{"compound": "AlVMoO4", "space_group": "Imma", "method": "r2SCAN+U", "calculated density [g/cm^3]": 5.23}